DFT results

formula; theory; remark; reaction energy at infinite separation of the adsorbed species [eV]
surface reaction CCH2CH2CH(O)CHC(ads) + O(ads) → CCHCH2CH(O)CHC(ads) + OH(ads) on W(110); rev-vdW-DF2; not checked against measurements; 1.05
cyclo[C(C)CHCHCHCH]* → cyclo[C(C)CCHCHCH]* + H* on Ir(211); optB88-vdW//rev-vdW-DF2; not checked against measurements; 0.00